First-principles data

compound  system  functional  remark  segregation energy from an interstitial site in bulk RuAl (negative if bound) (mean per solute atom) [eV]
sulfur at an asymmetric Σ75 (3 -4 0)/(2 -11 10) grain boundary with a misorientation of 52.2° in CsCl-type RuAl  lowest-energy configuration from the search, coverage 3.0 nm⁻²  PBEsol  not checked against measurements; the solute changed the boundary's structure; counted from an added atom in the bulk, though it's lower there on a host's site  -3.90